Q: What does optB88-vdW//r2SCAN+rVV10 give for the reaction C2H5O* + H2 → EtOH + H* at a full inhibitor layer of ethanol (bound by EtOH + OH* → C2H5O* + H2O; 5.9 per nm²) on a-HfO2 with a surface OH coverage of 6.7 per nm² (1.19 nm² of surface per supercell) (remark: r2SCAN+rVV10 missed its lab check on layers' densities and losses; one patch of a glass that a learned potential made; the reference surface relaxed to a lower form)?
A: The surface reaction barrier starting from the adsorbed state is 1.25 eV, the ΔE‡ relative to the separated reactants is 1.11 eV, the reaction energy from the separated reactants to the adsorbed products is 1.00 eV, the reaction energy from the separated reactants to the separated products is 1.73 eV and the by-product desorption energy is 0.73 eV.

Task: estimate the HSE06-D3(BJ)//r2SCAN+rVV10 result for the etch step (*O)3Si(OH) + H3PO4(g) → (*O)2Si(OH)(OPO(OH)2) + *OH (H3PO4 breaking the Si-O back bond) on α-cristobalite SiO2(101) with 4.9 single silanols per nm² (1.63 nm² cell) (remark: not checked against measurements).
Answer: initial-state adsorption energy Ead (negative for binding) -1.35 eV, E_rxn (product minus isolated reactants) -0.11 eV and ΔEr for the best of the sites examined (separated reactants to product) -0.80 eV

Task: estimate the TASK on r2SCAN+rVV10 geometries result for a shorted capacitor of tetragonal (P4mm) BaTiO3 (001) between SrO-ended SrRuO3(001) electrodes (17 cation planes thick, ending in TiO2, cubic perovskite SrRuO3 strained to fit the film, abrupt single-domain model) (remark: the same calculation in r2SCAN+rVV10 missed its lab check; includes any change in the interface's bonding).
Answer: n-type SBH difference between polarization states (away from minus toward the electrode) 0.80 eV

Q: What does HSE06-D3(BJ)//r2SCAN+rVV10 give for the reaction O-H* + Ta(NtBu)(NEt2)3 → O-Ta(NtBu)(NEt2)2* + HNEt2 (first ligand exchange) on hydroxylated (0001) surface of hexagonal La2O3 with 10.0 OH groups per nm² (slab model with a 1.20 nm² lateral cell) (remark: r2SCAN+rVV10 missed its lab check on barriers; crowded by its periodic images; includes a rearrangement after desorption)?
A: The overall activation energy, largest rise from any state to a later one, with desorption included is 0.36 eV.

Task: estimate the PBEsol ΔSCF on r2SCAN+rVV10 geometries result for an O atom (in C2H2F3O2; bonded to C, and to Si of the surface) of reacted CF3COOH (turned into C2H2F3O2 (with H from the slab, on Si)) on H-terminated Si0.5Ge0.5(100)-(2×1) (one H per dimer atom) (adsorption density 0.82 nm⁻²) (remark: not checked against measurements; one random arrangement of the alloy; other products may be lower).
Answer: O 1s core-level shift with respect to C-bound O in gaseous CF3COOH -2.61 eV

Q: What does r2SCAN+rVV10 give for Ge_2Si≡Ge• near SiO2 on relaxed Si0.25Ge0.75(001) (0.5 Å into the Si0.25Ge0.75 from interface 2, total charge 0, reaction: Ge• + H2 → Ge-H + H) (remark: one path at one site in one model; the released atom ends up bonded, not free; the same calculation in HSE06 missed its lab check)?
A: The energy of the initial state with respect to the neutral dangling bond plus free H2 is -0.11 eV and the energy of the separated products relative to the separated reactants is 1.44 eV.

Q: What does non-spin-polarized r2SCAN+rVV10//rev-vdW-DF2 give for splitting of SiH2CH3* into co-products CH3* and SiH2* on the (110) face of tungsten (remark: the same calculation in rev-vdW-DF2 missed its lab check; these minima needn't be the lowest)?
A: The forward reaction barrier relative to the local minimum directly before the TS is 0.315 eV and the barrier of the reverse reaction from the nearest minimum on the product side of the transition state is 0.906 eV.

Task: estimate the r2SCAN-D4//ωB97X-D3(BJ) result for gas-phase InH2 fragmenting into InH and atomic hydrogen (remark: not checked against measurements).
Answer: bond dissociation energy at 0 K 1.56 eV

Q: What does HSE06 on r2SCAN geometries give for a Ga atom (neighbours O at 1.84, 1.85 and 1.87 Å; H at 1.59 Å; nearest metal Zn at 2.69 Å; 1.59 Å from the defect) at an O vacancy holding two H (charge 0; as two H on metals; the missing O was bonded to 1 In, 1 Ga and 1 Zn; nearest metals Ga at 1.9 Å, Zn at 2.3 Å, In at 2.5 Å, Ga at 2.8 Å and Ga at 3.1 Å) in amorphous InGaZnO4 (remark: such values missed their lab check; a learned potential made the glass; includes a lasting rearrangement of the glass)?
A: The ⁷¹Ga NMR quadrupolar coupling parameter C_Q is -14.5 MHz and the electric field gradient asymmetry parameter is 0.69.

Q: What does r2SCAN on r2SCAN+rVV10 geometries give for a Zr atom (bonded to 4 Cl, and to 3 O of the surface) of intact adsorbed ZrCl4 on α-Al2O3 (0001) (hydroxylated, bridging OH: 15.3 nm⁻²) (adsorption density 0.73 nm⁻²)?
A: The net Bader charge of the zirconium atom in the ground state is 2.52 e, the Bader atomic charge q(Zr) in the core-hole final state, hole charge counted is 2.45 e and the screening electrons gained by the adsorbate with the core hole (Bader count, which overstates charge transfer) is 0.34.

Task: estimate the DFT (PBEsol) result for Sr/Ta co-substituted anatase TiO2 with 1 Sr and 2 Ta on the Ti sublattice per 8 f.u. (most stable configuration found, cell and ions fully relaxed, P1 symmetry, ideal anatase axes (a ≤ b), single-domain response at fixed strain, T = 0 K) (remark: the same calculation in r2SCAN+rVV10 missed its lab check; the cell is polar, so this may be a frozen ferroelectric's response).
Answer: mean static dielectric constant ε0 41.6, εa(0) 35.7, static εr along b 63.0 and static k value in the c direction 26.2

Task: estimate the r2SCAN meta-GGA result for LaNiP (space group P6_3/mmc) (structure optimized with r2SCAN).
Answer: ballistic-limit conductance per cross-sectional area, current crossing the (0001) plane 0.152 ×10¹⁵ S/m², ballistic-limit conductance per cross-sectional area, current crossing the (10-10) plane 0.331 ×10¹⁵ S/m², ballistic-limit conductance per cross-sectional area, current crossing the (11-20) plane 0.331 ×10¹⁵ S/m² and ballistic-limit conductance per cross-sectional area, current crossing the (10-11) plane 0.325 ×10¹⁵ S/m²

Task: estimate the RPBE//rev-vdW-DF2 result for Mo(CO)6 adsorbed on Mo(110) precovered with 4.6 CO per nm² (1.75 nm² cell) (remark: the same calculation in rev-vdW-DF2 missed its lab check on clean surfaces).
Answer: E_ads (negative if bound) -1.95 eV and adsorption energy difference from the bare surface (positive if weaker) 0.10 eV

Task: estimate the HSE06 (partly with r2SCAN force constants) + T-matrix and Boltzmann transport result for Hf_{C} in 4H-carborundum (4H, neutral Hf_C(h), relaxed off-center, Hf_i–V_C-like, isotropic average) (remark: the same calculation in r2SCAN missed its lab check; from a small supercell, whose images affect the defect strongly).
Answer: defect concentration for a 10% reduction in lattice thermal conductivity at 300 K 9.4e+17 cm⁻³ and defect concentration for a 50% reduction in lattice thermal conductivity at 300 K 1.6e+19 cm⁻³

Q: What does harmonic transition-state theory on rev-vdW-DF2 give for N2O* → N2* + O* on Ru(0001) precovered with 7.9 CO/nm² (slab area 1.02 × 10⁻¹⁴ cm² per cell) (remark: this method missed its lab check on clean surfaces' barriers)?
A: The log10(k1/s⁻¹), forward step, T = 200 °C is 11.1, the log10(k1/s⁻¹), forward step, T = 300 °C is 11.5, the log10(k1/s⁻¹), forward step, T = 400 °C is 11.8, the log10(k_rev/s⁻¹) at 300 °C, per site at unit coverages is -13.8 and the log10 of the reactive sticking coefficient at 300 °C, neglecting site blocking by the layer is 0.0.

Q: What does transition-state theory on optB88-vdW//r2SCAN+rVV10 (no better than guessing on published processes) give for the initial uptake of bis(cyclopentadienyl)dimethylhafnium after the inhibitor acetylacetone (enol) (100 Pa; a layer with a one-molecule gap in each cell wherever it stays) on uncovered W(110) vs. NH2/NH-terminated amorphous Si3N4 (4.3 and 4.3 per nm² respectively) (precursor partial pressure 10 Pa) (remark: r2SCAN+rVV10 missed its lab check on sticking probabilities; first steps on ideal surfaces, not a film's selectivity; one patch of a glass that a learned potential made; the slab has a lower form; this approach missed its lab check on selectivity; uptake on W(110) is rough)?
A: The log10[uptake rate on W(110) / uptake rate on Si3N4] at 150 °C is 28.1.

Task: estimate the r2SCAN+rVV10//rev-vdW-DF2 result for the reaction Al(EtCp)(CH3)2* → Al(EtCp)(CH3)* + CH3* on Al/Ni-terminated NiAl(110) (remark: the same calculation in rev-vdW-DF2 missed its lab check).
Answer: forward activation barrier from the adsorbed reactant 0.41 eV and Ea,app (from the gas-phase reactant) -1.19 eV

Q: What does HSE06 hybrid DFT give for MoNiP (space group P-62m) (structure optimized with r2SCAN)?
A: The ballistic-limit conductance per cross-sectional area, current crossing the (0001) plane is 0.420 ×10¹⁵ S/m², the ballistic-limit conductance per cross-sectional area, current crossing the (10-10) plane is 0.450 ×10¹⁵ S/m², the ballistic-limit conductance per cross-sectional area, current crossing the (11-20) plane is 0.450 ×10¹⁵ S/m² and the ballistic-limit conductance per cross-sectional area, current crossing the (10-11) plane is 0.440 ×10¹⁵ S/m².

Task: estimate the RPBE on rescaled PBEsol geometries result for the (501) ruthenium monoaluminide surface (space group Pm-3m) (unreconstructed, vicinal to Al-ended (100), second lowest-energy edge termination in PBEsol at midway chemical potentials, whose least coordinated atom is Al with 8 neighbours, with 0.5 fewer Al atoms per period than the crystal and its terraces would have) (remark: not checked against measurements).
Answer: WF 3.6 eV

Q: What does DFT-LDA give for tetragonal (P42/nmc) ZrO2 (clamped to the polar phase's (001) plane at +1% biaxial strain, in its own lowest orientation) (remark: the same calculation in r2SCAN+rVV10 missed its lab check)?
A: The energy relative to the polar orthorhombic Pca2_1 film is 32.8 meV per formula unit.

Task: estimate the HSE06 on r2SCAN geometries result for an In atom (bonded to 4 O and 1 H; to 4 O without the defect; 2.20 Å from the defect) at an O vacancy holding one H (charge +1; as H on metal; the missing O was bonded to 3 In; nearest metals In at 2.2 Å, In at 2.2 Å, In at 2.3 Å, In at 3.8 Å and In at 3.8 Å) in In2O3 in the amorphous phase (remark: such values missed their lab check, which had only other elements; a learned potential made the glass).
Answer: C_Q (e²qQ/h) of ¹¹⁵In -258 MHz

Task: estimate the HSE06 (relaxed in HSE06) + transition-state theory with r2SCAN prefactors result for H interstitial in amorphous In-Ga-Zn-O (In:Ga:Zn = 2:2:1) (realization no. 3 of the 168-atom cell) (remark: a learned potential made the glass; the activation energy is too high, to judge by measurements).
Answer: log10 of the defect diffusion coefficient in cm²/s at 300 °C, with the Fermi level at the CBM and trapping at charge -1 -12.6 and log10 of the defect diffusion coefficient in cm²/s at 400 °C, with the Fermi level at the CBM and trapping at charge -1 -11.0

Q: What does HSE06 + transition-state theory with a kT/h prefactor give for a Si dangling bond (backed by three N) near the interface of Si3N4 on the polar faces of GaN (1.0 Å into the amorphous Si3N4 from interface 2, the N face, (000-1), of GaN against Si3N4, total charge 0, reaction: Si• + H2 → Si-H + H) (remark: one path at one site in one model; not checked against measurements)?
A: The log10(kf/s⁻¹) with zero-point energy correction at 125 °C is 7.6 and the log10(kf/s⁻¹) with zero-point energy correction at 400 °C is 10.0.

Task: estimate the r2SCAN+rVV10 with PBEsol's Born charges and ε∞ result for TiO2 in the rutile structure with S occupying 1 of the O sites in 8 formula units (stress-free, space group Cm, the ideal rutile cell's axes a ≤ b, single domain at 0 K and fixed strain) (remark: this method missed its lab check; the cell is polar, so this may be a frozen ferroelectric's response; undoped rutile TiO2 comes out much too soft).
Answer: mean static dielectric constant ε0 79.8, εa(0) 69.2, static εr along b 66.5 and static k value in the c direction 104

Task: estimate the PBE0-D3(BJ) result for the gas-phase reaction TiCl(OH)3 → Ti(OH)3 + Cl.
Answer: bond-breaking enthalpy at 298 K 407.0 kJ mol⁻¹ and ΔS(298 K, 1 bar) for the reaction 136 J/(mol K)

Task: estimate the HSE06 on r2SCAN geometries result for an O atom (bonded to 2 Ga and 1 Zn; 3.04 Å from the defect) at an O vacancy holding two H (charge 0; as two H on metals; the missing O was bonded to 2 Ga and 1 Zn; nearest metals Ga at 1.7 Å, Zn at 1.9 Å, Ga at 2.9 Å, Zn at 3.4 Å and Zn at 3.6 Å) in amorphous Ga-Zn-O with Ga:Zn = 1:5 (remark: such values missed their lab check; a learned potential made the glass; includes a lasting rearrangement of the glass).
Answer: ¹⁷O quadrupole coupling C_Q (eQV_zz/h) 6.10 MHz

Task: estimate the r2SCAN-D4//ωB97X-D3(BJ) result for gaseous TeO2(OH)2 (name: dihydroxodioxotellurium) (remark: not checked against measurements).
Answer: IE_v 11.28 eV, adiabatic ionization energy (AIE) 10.79 eV, vertical EA 1.16 eV, adiabatic electron affinity (EA_a) 2.50 eV and VDE of the anion 3.69 eV

Q: What does DD-PBE0 give for O interstitial in amorphous In-Ga-Zn-O (In:Ga:Zn = 2:3:1) (local structure when q = 0: peroxide unit, one O bound to In/In at 2.13/2.19 Å, the other to Ga/Zn at 2.00/2.01 Å) (remark: a learned potential made the glass; not checked against measurements, and a related check on crystals missed; one site in one model)?
A: The transition level (2-/0) below Ec is 1.26 eV and the transition level (2-/0) above Ev is 2.43 eV.

Q: What does PW6B95-D3(BJ)//ωB97X-D3(BJ) give for the oxidative addition reaction Ir(CH2CHCH2)(CO)3 + NH3 → IrH(CH2CHCH2)(NH2)(CO)3 in the gas phase (remark: the same calculation in ωB97M-V missed its lab check on transition metals' reaction enthalpies)?
A: The ΔHr(T = 298 K) is 104.3 kJ mol⁻¹.

Q: What does r2SCAN+rVV10 on rescaled rev-vdW-DF2 geometries give for As in place of one Si atom 5.4 Å below the Si-terminated C49-TiSi2(021) surface (axes a < c < b) (remark: the same calculation in rev-vdW-DF2 missed its lab check on pure metals; the real surface would probably be partly covered by its own adatoms)?
A: The energy change on replacing one silicon atom with arsenic drawn from gaseous AsH3 less 3/2 H2, the removed atom going to solid silicon is -0.39 eV.

Q: What does ωB97M-V//ωB97X-D3(BJ) give for the gas-phase dissociation GaCl(OEt) → Ga(OEt) + Cl (remark: not checked against measurements)?
A: The bond dissociation energy at 0 K is 2.10 eV.

Task: estimate the harmonic transition-state theory on r2SCAN+rVV10//rev-vdW-DF2 result for the surface reaction Ti(CH3CH(CH2)CH3)Br3(ads) → TiBr3(ads) + CH3CH(CH2)CH3(ads) on Al-terminated Al3Ti(110) (remark: the same calculation in rev-vdW-DF2 missed its lab check on barriers).
Answer: log10(k1/s⁻¹), forward step, T = 200 °C 8.0, log10(k1/s⁻¹), forward step, T = 300 °C 8.8 and log10(k1/s⁻¹), forward step, T = 400 °C 9.4